DFT results

Compound, Symmetry, System, Theory, Remark, Result, measured
Ba₂Pr₂Bi₃, R3̄m, -, r2SCAN+rVV10, -, mass per unit volume 6.51 g/cm3; energy relative to competing phases 127 meV atom⁻¹; D(EF) 0.09 per eV per atom, -
Y₅Ni₃(010) slab, Cmcm, -, DFT-r2SCAN, "on (010), C next to Y, H to Ni and Y", "kinetic barrier to dissociative adsorption of CH₄ gas with the r2SCAN meta-GGA 0.66 eV; activation barrier Ea for CH₄(ads) dissociation calculated with the r2SCAN functional 0.76 eV; ETS(CH₄ dissociation, r²SCAN) 0.66 eV", -
ScTe₂, Immm, -, r2SCAN+rVV10, -, shear modulus μ 29 GPa; modulus of elasticity 74 GPa, -
HfCd(001) slab, P4/nmm, slab: large, DFT-r2SCAN, -, E_ads(O) from r2SCAN 0.38 eV, -
Na2Li2ZnTeO6, C2/m, -, DFT-r2SCAN, -, incompressibility 83 GPa, -
Ra₂BaTe₃, P3̄m1, -, DFT-HSE06, -, magnetic moment 0.00 μ_B/atom, -
beta-digallium triselenide, -, -, DFT-HSE06, -, computed direct gap Eg^dir 2.10 eV; mass per unit volume 4.90 g/cm3; energy relative to competing phases -16 meV atom⁻¹, "band gap 1.98 eV (β, 300 K, electrical)"
tetragonal scheelite BVO, -, -, DFT-r2SCAN, -, shallow-acceptor binding energy (hydrogenic effective-mass model) 6.3 meV; effective Bohr radius of a hydrogenic acceptor 14.8 Å; ionisation energy of a hydrogen-like donor 6.6 meV; effective Bohr radius of a hydrogenic donor 13.8 Å; static relative permittivity εr screening a point charge 74.0, -
K₅Tl₃O, Immm, -, DFT-HSE06, -, computed electronic band gap 0.54 eV, -
CaHg₁₀TcTe₄S₈, P1, -, r2SCAN+rVV10, -, site magnetic moment (max.) 2.90 μ_B; μ_0M_s 0.00 T; energy advantage of parallel spin alignment over the best alternative arrangement -46 meV per magnetic atom, -
Y₇Pd₂Au, Cmc2₁, -, DFT-r2SCAN, -, formation enthalpy -0.57 eV/atom, -
CsRbSc₂O₄, P4mm, -, r2SCAN+rVV10, -, formation enthalpy -2.96 eV/atom, -
NbGaSb(100) slab, P4/nmm, -, RPBE, -, RPBE adsorption energy of C 0.95 eV, -
Fe₅Pt₄Au, P4/mmm, -, DFT-r2SCAN, -, incompressibility 204 GPa, -
Mg3(AsO4)2, P21/c, -, DFT-HSE06, -, computed electronic band gap 6.00 eV, -
Si₂₄O₄₈(O₂), P4/mmm, -, DFT-HSE06, -, computed electronic band gap 5.25 eV, -